| formula | symmetry | theory | remark | elastic constant C11 [GPa] | elastic constant C12 [GPa] | elastic constant C13 [GPa] | elastic constant C33 [GPa] | elastic constant C44 [GPa] |
|---|---|---|---|---|---|---|---|---|
| AgCuSn2 | P3m1, trigonal | SevenNet-0 (machine-learned potential) | doubtful: the cell is unstable against strain in DFT | 39.40 | 46.51 | 48.97 | 45.13 | -4.50 |